Relaxed structures from a DFT study of the etch step (*O)3Si(OCH3) + HF(g) → (*O)2SiF(OCH3) + *OH (HF breaking the Si-O back bond) on α-cristobalite SiO2(101) with 4.9 OCH3 per nm²

They can include metastable forms, forms that only their symmetry keeps from distorting, and reference structures, such as a clean host or a free molecule. Many lattices were held, and may come from another functional. Learned potentials proposed many of the starting structures, and made any amorphous part.

A slab (8 C, 1 F, 33 H, 64 O and 32 Si atoms), relaxed in r2SCAN+rVV10 with the first 40 atoms held:
138
Lattice="12.8567 0 0 -2.0524 12.6918 0 0 0 25" pbc="T T F"
H 7.08 2.814 6
H 3.353 5.987 6
H -0.375 9.16 6
H 8.755 12.333 6
H 1.73 0.184 6.474
H 10.859 3.357 6.474
H 7.132 6.53 6.474
H 3.405 9.703 6.474
O 5.86 1.102 7.332
O 2.133 4.275 7.332
O 11.262 7.448 7.332
O 7.535 10.621 7.332
Si 6.589 2.542 7.355
Si 2.862 5.715 7.355
Si -0.866 8.888 7.355
Si 8.264 12.061 7.355
Si 2.254 0.295 7.843
O 9.267 0.518 7.774
Si 11.383 3.467 7.843
O 5.539 3.691 7.774
Si 7.656 6.64 7.843
O 1.812 6.864 7.774
Si 3.929 9.813 7.843
O 10.941 10.037 7.774
O 0 2.816 7.898
O 9.129 5.989 7.898
O 5.402 9.162 7.898
O 1.675 12.335 7.898
Si 5.232 0.017 8.345
O 2.383 1.84 8.29
Si 1.505 3.19 8.345
O 11.512 5.013 8.29
Si 10.634 6.363 8.345
O 7.785 8.186 8.29
Si 6.907 9.536 8.345
O 4.058 11.358 8.29
O 7.806 2.577 8.414
O 4.078 5.75 8.414
O 0.351 8.923 8.414
O 9.481 12.096 8.414
Si 9.103 1.719 8.843
Si 5.377 4.892 8.845
Si 1.651 8.065 8.847
Si 10.778 11.238 8.843
O 10.407 2.673 8.87
O 6.681 5.847 8.867
O 2.952 9.023 8.866
O -0.773 12.192 8.868
O 5.256 0.655 9.833
O 1.526 3.84 9.823
O 10.666 6.998 9.831
O 6.956 10.165 9.83
O 8.901 1.114 10.33
O 5.184 4.286 10.328
O 1.461 7.472 10.335
O 10.57 10.641 10.326
Si 4.722 0.421 11.338
O 0.201 2.157 11.305
Si 0.956 3.587 11.31
O 9.31 5.344 11.325
Si 10.091 6.76 11.319
O 5.588 8.512 11.316
Si 6.379 9.918 11.316
O 1.932 11.677 11.378
O -0.077 4.754 11.721
O 9.074 7.947 11.711
O 5.365 11.128 11.666
Si 9.537 1.309 11.799
O 3.689 1.584 11.757
Si 5.793 4.474 11.815
Si 2.064 7.641 11.828
Si -1.668 10.816 11.808
O 10.995 0.637 11.916
O 7.256 3.798 11.926
O 3.533 6.985 11.93
O -0.197 10.151 11.881
O 9.668 2.864 12.194
O 5.947 6.036 12.19
O 2.191 9.198 12.242
O -1.511 12.374 12.205
Si 12.516 1.031 12.328
Si 8.771 4.206 12.332
Si 5.053 7.377 12.337
Si 1.307 10.545 12.336
O 5.963 0.487 12.38
O 2.181 3.642 12.359
O 11.301 6.795 12.389
O 7.581 9.97 12.392
Si 3.474 2.798 12.813
Si -0.255 5.941 12.815
O 1.065 6.881 12.844
Si 8.886 9.12 12.817
O 10.207 10.067 12.847
Si 5.18 12.263 12.788
O 8.553 0.55 12.866
O 4.795 3.736 12.85
O -0.225 1.635 13.821
O 8.889 4.773 13.842
O 5.173 7.958 13.835
O 1.332 11.143 13.847
O 5.003 11.546 14.212
O 3.154 2.28 14.31
O -0.531 5.392 14.308
O 8.622 8.548 14.301
H 9.339 0.457 14.363
H 4.2 0.536 14.719
H 0.694 3.754 14.71
H 6.421 6.554 14.741
H 9.806 6.89 14.729
H 10.112 3.396 14.822
H -0.262 10.216 14.82
H 1.098 0.433 14.878
C 0.812 10.4 14.945
C 0.095 0.86 14.978
C 9.181 3.95 14.972
C 5.617 7.254 14.988
H 1.331 9.44 15.05
H 12.213 0.07 15.135
C 4.1 1.559 15.092
H 5.08 2.051 15.076
C 0.472 4.751 15.099
H 1.393 5.344 15.118
C 9.618 7.903 15.093
H 10.557 8.467 15.083
F 9.776 0.513 15.198
H 8.368 3.239 15.159
H 4.785 6.709 15.445
H 7.012 0.502 15.504
C 4.777 12.115 15.493
H 6.002 7.991 15.696
H 0.076 1.534 15.836
H 9.288 4.605 15.838
H 3.745 11.921 15.796
H 0.965 10.99 15.852
H 3.735 1.535 16.121
H 0.083 4.664 16.115
H 9.244 7.858 16.118
H 5.461 11.647 16.203

A slab (8 C, 1 F, 33 H, 64 O and 32 Si atoms), relaxed in r2SCAN+rVV10 with the first 40 atoms held:
138
Lattice="12.8567 0 0 -2.0524 12.6918 0 0 0 25" pbc="T T F"
H 7.08 2.814 6
H 3.353 5.987 6
H -0.375 9.16 6
H 8.755 12.333 6
H 1.73 0.184 6.474
H 10.859 3.357 6.474
H 7.132 6.53 6.474
H 3.405 9.703 6.474
O 5.86 1.102 7.332
O 2.133 4.275 7.332
O 11.262 7.448 7.332
O 7.535 10.621 7.332
Si 6.589 2.542 7.355
Si 2.862 5.715 7.355
Si -0.866 8.888 7.355
Si 8.264 12.061 7.355
Si 2.254 0.295 7.843
O 9.267 0.518 7.774
Si 11.383 3.467 7.843
O 5.539 3.691 7.774
Si 7.656 6.64 7.843
O 1.812 6.864 7.774
Si 3.929 9.813 7.843
O 10.941 10.037 7.774
O 0 2.816 7.898
O 9.129 5.989 7.898
O 5.402 9.162 7.898
O 1.675 12.335 7.898
Si 5.232 0.017 8.345
O 2.383 1.84 8.29
Si 1.505 3.19 8.345
O 11.512 5.013 8.29
Si 10.634 6.363 8.345
O 7.785 8.186 8.29
Si 6.907 9.536 8.345
O 4.058 11.358 8.29
O 7.806 2.577 8.414
O 4.078 5.75 8.414
O 0.351 8.923 8.414
O 9.481 12.096 8.414
Si 9.104 1.717 8.84
Si 5.377 4.891 8.843
Si 1.648 8.059 8.847
Si 10.771 11.238 8.84
O 10.408 2.671 8.858
O 6.678 5.849 8.865
O 2.949 9.022 8.869
O -0.773 12.184 8.869
O 1.56 3.866 9.812
O 10.715 7.041 9.808
O 6.938 10.158 9.844
O 5.256 0.588 9.87
O 8.929 1.112 10.324
O 5.193 4.269 10.32
O 1.471 7.408 10.314
O 10.486 10.661 10.32
O 9.217 5.5 11.25
O 0.375 2.128 11.308
Si 1.043 3.593 11.311
Si 10.122 6.828 11.288
Si 4.678 0.354 11.363
O 5.602 8.547 11.397
Si 6.412 9.944 11.354
O 1.819 11.644 11.387
Si 9.672 1.457 11.714
O 3.709 1.585 11.748
O -0.058 4.687 11.741
O 9.172 8.06 11.686
O -0.272 10.052 11.741
O 11.097 0.7 11.804
O 9.875 3.057 11.848
Si 5.852 4.456 11.786
Si 2.052 7.588 11.813
Si -1.691 10.808 11.772
O 5.478 11.192 11.775
O 7.326 3.797 11.854
O 3.549 6.997 11.939
O 5.971 6.026 12.148
Si 8.844 4.253 12.192
O 2.069 9.14 12.213
O -1.438 12.352 12.176
Si 12.608 1.017 12.286
Si 1.189 10.48 12.306
O 2.278 3.694 12.351
O 11.319 6.756 12.37
Si 5.073 7.358 12.352
O 7.611 9.983 12.435
O 5.838 0.292 12.506
Si 3.543 2.801 12.807
O 4.891 3.7 12.846
Si -0.252 5.889 12.811
O 1.088 6.795 12.838
Si 8.926 9.157 12.844
O 8.709 1.003 12.924
O 10.207 10.152 12.898
Si 4.66 11.736 13.047
O 3.752 10.535 13.615
H 9.071 0.498 13.654
O 9.005 4.72 13.736
O -0.221 1.568 13.812
O 1.001 11.046 13.822
O 5.213 7.834 13.893
O 3.214 2.283 14.305
O -0.55 5.365 14.311
O 8.673 8.533 14.31
F 5.498 12.12 14.351
H 10.322 3.353 14.588
H 0.621 3.683 14.691
H 9.771 6.805 14.685
H 0.477 9.234 14.734
H -0.808 10.465 14.67
H 1.214 0.413 14.782
H 4.008 0.425 14.777
C 9.365 3.842 14.799
H 6.64 6.613 14.789
C 0.268 10.31 14.795
C 0.201 0.796 14.934
H 5.152 1.788 14.92
H 8.592 3.082 14.956
C 5.621 6.975 14.954
H 10.636 8.328 15.003
H 2.99 9.257 15
C 3.599 10.163 14.973
C 4.112 1.476 15.066
C 0.436 4.684 15.089
H 1.378 5.242 15.104
H 4.944 6.118 15.054
C 9.663 7.826 15.058
H 10.323 12.649 15.112
H 4.57 9.946 15.425
H 3.097 10.953 15.542
H 9.47 4.443 15.704
H 0.195 1.452 15.807
H 0.567 10.667 15.784
H 5.595 7.558 15.877
H 3.851 1.59 16.12
H 0.053 4.604 16.108
H 9.335 7.803 16.099

A slab (8 C, 1 F, 33 H, 64 O and 32 Si atoms), relaxed in r2SCAN+rVV10 with the first 40 atoms held:
138
Lattice="12.8567 0 0 -2.0524 12.6918 0 0 0 25" pbc="T T F"
H 7.08 2.814 6
H 3.353 5.987 6
H -0.375 9.16 6
H 8.755 12.333 6
H 1.73 0.184 6.474
H 10.859 3.357 6.474
H 7.132 6.53 6.474
H 3.405 9.703 6.474
O 5.86 1.102 7.332
O 2.133 4.275 7.332
O 11.262 7.448 7.332
O 7.535 10.621 7.332
Si 6.589 2.542 7.355
Si 2.862 5.715 7.355
Si -0.866 8.888 7.355
Si 8.264 12.061 7.355
Si 2.254 0.295 7.843
O 9.267 0.518 7.774
Si 11.383 3.467 7.843
O 5.539 3.691 7.774
Si 7.656 6.64 7.843
O 1.812 6.864 7.774
Si 3.929 9.813 7.843
O 10.941 10.037 7.774
O 0 2.816 7.898
O 9.129 5.989 7.898
O 5.402 9.162 7.898
O 1.675 12.335 7.898
Si 5.232 0.017 8.345
O 2.383 1.84 8.29
Si 1.505 3.19 8.345
O 11.512 5.013 8.29
Si 10.634 6.363 8.345
O 7.785 8.186 8.29
Si 6.907 9.536 8.345
O 4.058 11.358 8.29
O 7.806 2.577 8.414
O 4.078 5.75 8.414
O 0.351 8.923 8.414
O 9.481 12.096 8.414
Si 9.105 1.719 8.841
Si 1.648 8.065 8.844
Si 10.777 11.238 8.841
O 10.408 2.674 8.868
Si 5.378 4.892 8.85
O 6.681 5.848 8.866
O 2.954 9.018 8.869
O -0.773 12.19 8.869
O 5.273 0.635 9.844
O 1.536 3.826 9.83
O 10.667 6.997 9.832
O 6.948 10.175 9.829
O 8.904 1.104 10.318
O 5.191 4.306 10.342
O 1.431 7.468 10.327
O 10.549 10.633 10.318
Si 4.715 0.344 11.332
O 0.229 2.1 11.285
Si 0.978 3.533 11.315
O 9.349 5.289 11.296
Si 10.111 6.714 11.321
O 5.69 8.42 11.284
Si 6.404 9.868 11.315
O 1.934 11.595 11.303
O -0.064 4.683 11.746
O 5.349 11.016 11.743
Si 9.535 1.263 11.796
O 3.678 1.497 11.764
Si 5.79 4.45 11.841
Si 2.052 7.607 11.811
O 9.083 7.878 11.753
O -0.202 10.097 11.822
Si -1.665 10.777 11.791
O 11.002 0.597 11.878
O 7.267 3.801 11.93
O 3.529 6.959 11.858
O 9.666 2.816 12.209
O -1.505 12.328 12.216
Si 12.517 0.986 12.304
Si 8.793 4.174 12.322
O 5.896 5.997 12.297
Si 5.031 7.363 12.312
O 2.177 9.153 12.268
Si 1.291 10.504 12.301
O 5.92 0.359 12.419
O 2.199 3.567 12.371
O 11.329 6.745 12.382
O 7.616 9.935 12.381
O 8.551 0.487 12.816
Si 3.489 2.711 12.826
O 4.812 3.644 12.84
Si -0.238 5.883 12.823
O 1.091 6.812 12.837
Si 8.907 9.077 12.829
O 10.229 10.018 12.841
Si 5.195 12.225 12.803
O 12.596 1.593 13.803
O 8.94 4.776 13.816
O 5.045 8.09 13.757
O 1.283 11.159 13.781
O 3.183 2.199 14.326
O -0.519 5.353 14.322
O 8.632 8.564 14.333
O 5.013 11.676 14.333
H 3.313 7.307 14.624
H 0.71 3.708 14.696
H 9.814 6.888 14.71
H -0.443 10.412 14.676
H 4.218 0.456 14.797
H 10.104 3.387 14.838
H 6.238 10.038 14.753
H 7.047 11.629 14.819
H 1.132 0.555 14.939
C 4.317 7.651 14.899
C 0.629 10.52 14.878
C 0.072 0.82 14.955
C 9.2 3.988 14.974
C 6.128 11.083 15.043
H 10.272 12.599 15.011
C 4.13 1.491 15.132
H 5.113 1.973 15.098
C 0.468 4.688 15.114
C 9.611 7.881 15.118
H 1.065 9.533 15.071
H 8.353 3.329 15.197
H 1.382 5.287 15.18
H 10.546 8.451 15.159
H 3.792 11.362 15.328
H 4.849 6.835 15.399
H 4.22 8.497 15.582
H -0.131 1.434 15.835
H 9.349 4.671 15.811
H 0.779 11.139 15.761
H 0.053 4.563 16.116
H 9.21 7.783 16.129
F 3.275 11.12 16.093
H 5.902 11.159 16.107
H 3.764 1.505 16.161

A slab (8 C, 1 F, 33 H, 64 O and 32 Si atoms), relaxed in r2SCAN+rVV10 with the first 40 atoms held:
138
Lattice="12.8567 0 0 -2.0524 12.6918 0 0 0 25" pbc="T T F"
H 7.08 2.814 6
H 3.353 5.987 6
H -0.375 9.16 6
H 8.755 12.333 6
H 1.73 0.184 6.474
H 10.859 3.357 6.474
H 7.132 6.53 6.474
H 3.405 9.703 6.474
O 5.86 1.102 7.332
O 2.133 4.275 7.332
O 11.262 7.448 7.332
O 7.535 10.621 7.332
Si 6.589 2.542 7.355
Si 2.862 5.715 7.355
Si -0.866 8.888 7.355
Si 8.264 12.061 7.355
Si 2.254 0.295 7.843
O 9.267 0.518 7.774
Si 11.383 3.467 7.843
O 5.539 3.691 7.774
Si 7.656 6.64 7.843
O 1.812 6.864 7.774
Si 3.929 9.813 7.843
O 10.941 10.037 7.774
O 0 2.816 7.898
O 9.129 5.989 7.898
O 5.402 9.162 7.898
O 1.675 12.335 7.898
Si 5.232 0.017 8.345
O 2.383 1.84 8.29
Si 1.505 3.19 8.345
O 11.512 5.013 8.29
Si 10.634 6.363 8.345
O 7.785 8.186 8.29
Si 6.907 9.536 8.345
O 4.058 11.358 8.29
O 7.806 2.577 8.414
O 4.078 5.75 8.414
O 0.351 8.923 8.414
O 9.481 12.096 8.414
Si 9.105 1.719 8.841
Si 5.378 4.892 8.85
Si 1.648 8.065 8.844
Si 10.777 11.238 8.841
O 10.408 2.675 8.868
O 6.681 5.848 8.866
O 2.954 9.019 8.869
O -0.773 12.19 8.869
O 5.269 0.633 9.845
O 1.536 3.828 9.829
O 10.667 6.999 9.831
O 6.947 10.174 9.829
O 8.91 1.105 10.32
O 5.191 4.304 10.341
O 1.431 7.463 10.325
O 10.55 10.63 10.317
Si 4.718 0.347 11.337
O 0.241 2.096 11.285
Si 0.982 3.533 11.315
O 9.357 5.287 11.295
Si 10.114 6.714 11.32
O 5.692 8.423 11.292
Si 6.408 9.871 11.318
O 1.937 11.598 11.321
O 5.354 11.018 11.747
Si 9.542 1.264 11.797
O 3.68 1.499 11.772
Si 5.795 4.448 11.838
O -0.065 4.678 11.751
Si 2.057 7.6 11.807
O 9.082 7.873 11.755
O -0.196 10.092 11.815
Si -1.659 10.77 11.788
O 11.011 0.601 11.88
O 7.272 3.799 11.92
O 3.535 6.952 11.85
O 9.671 2.817 12.212
O -1.499 12.322 12.213
Si 12.528 0.982 12.304
Si 8.796 4.173 12.321
O 5.904 5.995 12.292
Si 5.034 7.358 12.311
O 2.185 9.146 12.261
Si 1.296 10.495 12.304
O 5.929 0.368 12.416
O 2.205 3.575 12.369
O 11.335 6.748 12.379
O 7.622 9.937 12.38
O 8.56 0.486 12.819
Si 3.492 2.718 12.83
O 4.82 3.644 12.841
Si -0.236 5.883 12.822
O 1.097 6.807 12.835
Si 8.911 9.075 12.829
O 10.237 10.01 12.839
Si 5.2 12.23 12.804
O -0.237 1.591 13.802
O 8.932 4.776 13.815
O 5.04 8.072 13.762
O 1.281 11.125 13.795
O 3.183 2.212 14.331
O -0.521 5.359 14.323
O 8.633 8.566 14.334
O 5.009 11.683 14.334
H 3.31 7.291 14.633
H 0.696 3.701 14.673
H 9.808 6.882 14.697
H 6.208 10.025 14.747
H -0.404 10.294 14.699
H 1.078 0.343 14.823
H 4.18 0.441 14.774
H 10.137 3.415 14.83
H 7.044 11.602 14.815
C 4.33 7.593 14.899
C 0.668 10.43 14.884
C 0.11 0.833 14.958
C 9.219 3.993 14.971
H 1.137 9.452 15.035
C 6.115 11.072 15.04
C 4.123 1.475 15.119
H 5.118 1.933 15.073
C 0.459 4.675 15.108
C 9.609 7.872 15.113
H 12.201 0.079 15.177
H 8.389 3.314 15.198
H 1.377 5.266 15.187
H 10.547 8.438 15.159
H 4.85 6.739 15.345
H 3.791 11.466 15.363
H 4.273 8.405 15.626
H 0.179 1.527 15.798
H 9.355 4.679 15.809
H 0.818 11.027 15.783
H 0.039 4.534 16.106
H 9.207 7.768 16.123
H 5.894 11.149 16.104
F 3.274 11.281 16.143
H 3.775 1.487 16.153

A slab (8 C, 1 F, 33 H, 64 O and 32 Si atoms), relaxed in r2SCAN+rVV10 with the first 40 atoms held:
138
Lattice="12.8567 0 0 -2.0524 12.6918 0 0 0 25" pbc="T T F"
H 7.08 2.814 6
H 3.353 5.987 6
H -0.375 9.16 6
H 8.755 12.333 6
H 1.73 0.184 6.474
H 10.859 3.357 6.474
H 7.132 6.53 6.474
H 3.405 9.703 6.474
O 5.86 1.102 7.332
O 2.133 4.275 7.332
O 11.262 7.448 7.332
O 7.535 10.621 7.332
Si 6.589 2.542 7.355
Si 2.862 5.715 7.355
Si -0.866 8.888 7.355
Si 8.264 12.061 7.355
Si 2.254 0.295 7.843
O 9.267 0.518 7.774
Si 11.383 3.467 7.843
O 5.539 3.691 7.774
Si 7.656 6.64 7.843
O 1.812 6.864 7.774
Si 3.929 9.813 7.843
O 10.941 10.037 7.774
O 0 2.816 7.898
O 9.129 5.989 7.898
O 5.402 9.162 7.898
O 1.675 12.335 7.898
Si 5.232 0.017 8.345
O 2.383 1.84 8.29
Si 1.505 3.19 8.345
O 11.512 5.013 8.29
Si 10.634 6.363 8.345
O 7.785 8.186 8.29
Si 6.907 9.536 8.345
O 4.058 11.358 8.29
O 7.806 2.577 8.414
O 4.078 5.75 8.414
O 0.351 8.923 8.414
O 9.481 12.096 8.414
Si 9.104 1.718 8.847
Si 5.377 4.892 8.843
Si 1.651 8.066 8.848
Si 10.778 11.238 8.842
O 10.407 2.675 8.866
O 6.679 5.848 8.868
O 2.955 9.02 8.867
O -0.773 12.191 8.868
O 5.26 0.652 9.834
O 1.531 3.833 9.827
O 10.665 7.005 9.828
O 6.952 10.148 9.836
O 8.91 1.125 10.336
O 5.176 4.284 10.324
O 1.458 7.481 10.34
O 10.559 10.641 10.324
Si 4.713 0.411 11.333
O 0.185 2.158 11.305
Si 0.953 3.581 11.311
O 9.283 5.354 11.3
Si 10.077 6.763 11.311
Si 6.371 9.943 11.324
O 5.565 8.541 11.378
O 1.914 11.67 11.353
O 5.366 11.162 11.642
O 3.68 1.584 11.736
O -0.074 4.757 11.713
O 9.067 7.956 11.707
Si 9.514 1.318 11.825
Si 5.781 4.47 11.81
Si 2.037 7.656 11.84
Si -1.675 10.818 11.802
O 10.975 0.642 11.934
O 7.244 3.802 11.928
O -0.209 10.147 11.87
O 3.509 6.998 11.955
O 9.667 2.884 12.197
O 5.929 6.039 12.179
O -1.524 12.377 12.201
Si 12.498 1.032 12.324
Si 8.762 4.217 12.316
Si 5.031 7.369 12.341
O 2.176 9.209 12.263
Si 1.288 10.559 12.339
O 5.929 0.469 12.398
O 2.167 3.622 12.377
O 11.279 6.778 12.39
O 7.575 9.98 12.399
Si 3.471 2.78 12.811
O 4.78 3.74 12.846
Si -0.27 5.933 12.813
O 1.038 6.888 12.847
Si 8.881 9.129 12.813
O 10.199 10.075 12.847
Si 5.184 12.285 12.788
O 8.51 0.596 12.866
O -0.234 1.626 13.826
O 8.872 4.818 13.818
O 1.289 11.195 13.827
O 5.147 7.866 13.898
O 5.012 11.503 14.181
O 3.182 2.246 14.309
O -0.546 5.37 14.302
O 8.617 8.557 14.299
H 4.238 0.504 14.715
H 0.73 3.773 14.716
H 6.742 6.772 14.676
H 9.838 6.919 14.709
H 4.106 8.833 14.755
H -0.366 10.427 14.831
H 1.134 0.471 14.877
H 10.113 3.525 14.872
C 5.71 7.023 14.926
C 0.721 10.513 14.947
C 0.106 0.833 14.961
H 5.126 2.021 15.037
C 9.139 4.015 14.964
H 5.116 6.111 15.037
C 4.146 1.531 15.079
H 8.361 3.256 15.104
C 0.461 4.757 15.109
C 9.62 7.919 15.09
H 10.545 8.507 15.099
H 1.167 9.523 15.069
H 10.23 12.672 15.068
H 1.357 5.385 15.158
F 3.544 9.169 15.443
C 5.076 12.012 15.502
H 7.808 0.177 15.567
H 0.022 1.468 15.845
H 9.152 4.674 15.834
H 0.939 11.103 15.839
H 4.078 12.308 15.84
H 5.681 7.593 15.854
H 3.801 1.521 16.115
H 0.05 4.646 16.115
H 9.237 7.846 16.109
H 5.437 11.215 16.153

A slab (8 C, 1 F, 33 H, 64 O and 32 Si atoms), relaxed in r2SCAN+rVV10 with the first 40 atoms held:
138
Lattice="12.8567 0 0 -2.0524 12.6918 0 0 0 25" pbc="T T F"
H 7.08 2.814 6
H 3.353 5.987 6
H -0.375 9.16 6
H 8.755 12.333 6
H 1.73 0.184 6.474
H 10.859 3.357 6.474
H 7.132 6.53 6.474
H 3.405 9.703 6.474
O 5.86 1.102 7.332
O 2.133 4.275 7.332
O 11.262 7.448 7.332
O 7.535 10.621 7.332
Si 6.589 2.542 7.355
Si 2.862 5.715 7.355
Si -0.866 8.888 7.355
Si 8.264 12.061 7.355
Si 2.254 0.295 7.843
O 9.267 0.518 7.774
Si 11.383 3.467 7.843
O 5.539 3.691 7.774
Si 7.656 6.64 7.843
O 1.812 6.864 7.774
Si 3.929 9.813 7.843
O 10.941 10.037 7.774
O 0 2.816 7.898
O 9.129 5.989 7.898
O 5.402 9.162 7.898
O 1.675 12.335 7.898
Si 5.232 0.017 8.345
O 2.383 1.84 8.29
Si 1.505 3.19 8.345
O 11.512 5.013 8.29
Si 10.634 6.363 8.345
O 7.785 8.186 8.29
Si 6.907 9.536 8.345
O 4.058 11.358 8.29
O 7.806 2.577 8.414
O 4.078 5.75 8.414
O 0.351 8.923 8.414
O 9.481 12.096 8.414
Si 9.106 1.72 8.843
Si 5.375 4.89 8.842
Si 1.651 8.065 8.845
Si 10.779 11.237 8.843
O 10.408 2.677 8.868
O 6.68 5.846 8.869
O 2.953 9.023 8.868
O -0.773 12.193 8.868
O 5.269 0.655 9.832
O 1.533 3.836 9.825
O 10.666 6.99 9.835
O 6.921 10.17 9.835
O 8.926 1.115 10.328
O 5.157 4.271 10.316
O 1.463 7.466 10.332
O 10.577 10.627 10.323
Si 4.714 0.391 11.324
O 0.236 2.143 11.319
Si 0.985 3.575 11.319
Si 10.124 6.738 11.334
Si 6.397 9.895 11.336
O 1.929 11.644 11.315
O 9.37 5.311 11.36
O 5.654 8.464 11.351
O 3.674 1.544 11.748
O -0.047 4.738 11.743
O 9.093 7.909 11.741
Si 9.555 1.289 11.807
O 7.271 3.746 11.826
Si 5.803 4.417 11.789
Si 2.09 7.624 11.815
Si -1.64 10.791 11.798
O 5.349 11.041 11.791
O 11.022 0.624 11.901
O 3.56 6.962 11.89
O -0.173 10.118 11.863
O 9.678 2.842 12.226
O 5.962 5.973 12.192
O 2.227 9.18 12.232
O -1.484 12.35 12.192
Si 12.54 1.006 12.32
Si 8.759 4.17 12.317
Si 5.077 7.317 12.33
Si 1.331 10.523 12.307
O 5.94 0.44 12.384
O 2.217 3.626 12.361
O 11.347 6.797 12.388
O 7.631 9.969 12.375
O 8.567 0.516 12.826
Si 3.491 2.751 12.819
O 4.834 3.665 12.841
Si -0.219 5.933 12.827
O 1.109 6.864 12.845
Si 8.919 9.104 12.821
O 10.244 10.04 12.847
Si 5.19 12.288 12.804
O -0.205 1.576 13.83
O 8.738 4.75 13.828
O 1.383 11.152 13.8
O 5.169 7.853 13.856
O 3.169 2.232 14.311
O -0.495 5.404 14.325
O 8.625 8.571 14.317
O 4.945 11.806 14.352
H 5.843 9.932 14.554
H 0.63 3.693 14.71
H 9.654 6.801 14.711
H 1.076 0.287 14.839
H 4.346 0.578 14.781
H 7.255 3.669 14.828
H 6.56 6.623 14.798
C 8.313 3.939 14.926
H 6.907 11.325 14.912
C 0.102 0.769 14.964
H 8.903 3.02 14.991
C 5.557 7.029 14.957
H 10.569 8.296 15.035
H 1.831 9.535 15.034
H 0.103 9.98 14.955
C 1.127 10.372 14.963
C 5.893 10.925 15
H 12.189 0.005 15.124
C 4.136 1.588 15.145
C 0.487 4.706 15.093
H 1.447 5.235 15.076
H 4.849 6.205 15.1
C 9.58 7.827 15.079
H 5.067 2.158 15.185
H 6.947 0.337 15.405
H 0.137 1.426 15.835
H 8.451 4.518 15.84
H 1.253 11.019 15.833
H 5.561 7.655 15.851
F 7.037 1.004 16.083
H 0.126 4.658 16.122
H 9.238 7.82 16.116
H 5.613 10.877 16.053
H 3.718 1.529 16.151
